formula  space group  case  method  transverse strain perpendicular to the loading direction and to [11̄0] at 1% tensile strain [%]  transverse strain perpendicular to the loading direction and to [11̄0] at 2.5% tensile strain [%]  transverse strain perpendicular to the loading direction and to [11̄0] at 5% tensile strain [%]  transverse strain perpendicular to the loading direction and to [11̄0] at 7.5% tensile strain [%]  transverse strain perpendicular to the loading direction and to [11̄0] at 10% tensile strain [%]  transverse strain perpendicular to the loading direction and to [11̄0] at 12.5% tensile strain [%]
InP  F-43m  ordered alloy with Ga on 1 of 8 In sites, neutral In7GaP8 cell of symmetry F-43m, in tension along [111], other stresses relaxed  DFT-r2SCAN  -0.2  -0.5  -1.0  -1.4  -1.6  -1.9